formula	symmetry	system	functional	strain energy [meV per atom]	mean biaxial stress (tension positive) [GPa]
Hf2Ge	No. 140	(001) in-plane biaxial strain of -2%	MACE-MPA-0 (machine-learned potential)	13.90	-5.821